First-principles data

tetragonal ordered Mg$_{0.5}$Zn$_{0.5}$La (P4/mmm)
functional: GGA-PBEsol
remark: without LO-TO splitting
highest optical phonon frequency at Γ: 194 1/cm

orthorhombic FrRb$_{3}$I$_{4}$ (Cmmm)
functional: GGA-PBEsol
incompressibility: 11 GPa

Ti8Mg3Cd (C2/m)
functional: HSE
cell volume per atom: 18.6 Å3/atom

orthorhombic YAl$_{2}$GaN$_{4}$ (Pmm2)
functional: DD-PBE0
calculated minimum vertical band gap: 3.906 eV

rhombohedral Pb$_{3}$CdSnS$_{5}$ (R3m), ε_[0001] = +0.5%, uniaxial
functional: r2SCAN+rVV10
cell volume per atom: 24.5 Å3/atom

tetragonal ordered InAs$_{0.2}$Sb$_{0.8}$ (I-4)
functional: GGA-PBEsol
c$_{44}$: 28.36 GPa
Poisson's ratio (Hill): 0.294
theoretical Vickers hardness (H$_{v}$, empirical model): 3.250 GPa
longitudinal sound velocity v$_{l}$ (polycrystalline): 3.604 km/s
polycrystalline transverse sound velocity: 1.947 km/s
Debye temperature derived from elastic moduli: 201.3 K

K2YInO4 (P2/m)
functional: GGA-PBEsol
lowest optical phonon frequency at Γ (imaginary shown as negative): 104.8 1/cm
one-third of the trace of the high-frequency dielectric tensor: 3.830
mean long-wavelength refractive index: 1.957

monoclinic ordered Zr$_{0.5}$Ti$_{0.5}$Ta$_{2}$Mo$_{3}$ (C2/m), 2.5 GPa
functional: r²SCAN
DOS within ~0.4 eV of E$_{F}$: 0.989 states/eV per atom

LaY2NO2 (P-3m1)
functional: GGA-PBEsol
bulk resistivity at room temperature: 20.7 μΩ·cm

B8 magnesium telluride, (0001) plane strained biaxially by +1.5%, remaining dimensions unchanged
functional: GW (G0W0 from r2SCAN)
calculated band gap: 1.83 eV
expt.: unstrained MgTe (phase not stated): band gap = 3.49 eV

hexagonal YMnPb (P6$_{3}$/mmc)
functional: PBEsol+SOC
magnetic moment: 1.13 μB per atom

Hg3SSe2 (P3m1), at 2 GPa
functional: r²SCAN
unit-cell parameter a: 4.258 Å
unit cell dimension c: 20.94 Å
density ρ: 7.998 g cm⁻³
mean nearest-neighbour (NN) spacing: 2.600 Å
shortest Hg–X distance (X in the first shell): 2.541 Å
largest Hg–ligand distance in the first coordination shell: 2.663 Å